1. calcium palladium silicide (CaPd<sub>4</sub>Si<sub>2</sub>) [P4<sub>2</sub>/mnm]: r²SCAN resistivity at 300 K (a) 26 μΩ cm, resistivity at 300 K (c) 17 μΩ cm
2. In2TeS4 [I4/m]: r2SCAN+rVV10 and r2SCAN strongest Raman line 217 cm-1, strongest Raman line percent of area 43, strongest Raman line efficiency 3500 ×10⁻⁹ per cm per sr, total Raman efficiency 8100 ×10⁻⁹ per cm per sr, mean electronic permittivity 7.31